Simulation summary

Compound	Space group	Theory	Remark	Formation energy [eV/atom]
Ba2Mg4GaSn3	P-4m2	DFT-LDA	doubtful: it includes the strain energy of another functional's geometry	-0.49
CoMn2TaO6	P1	r²SCAN	doubtful: it includes the strain energy of another functional's geometry	-2.23
Au2SO3	P21/c	r²SCAN	doubtful	-0.65
HfVAg	P4/nmm	GGA-PBEsol	-	-0.02
YInHf2O7	Imma	SevenNet-l3i5 (machine-learned potential)	-	-3.01
Cs4RbKSb2	P-6m2	GGA-PBEsol	-	-0.41
ZrV2Te4	C2/m	r²SCAN	not the ground state; doubtful: it includes the strain energy of another functional's geometry	-0.70
CaCuAl4Ge2	R-3m	BEEF-vdW	-	-0.28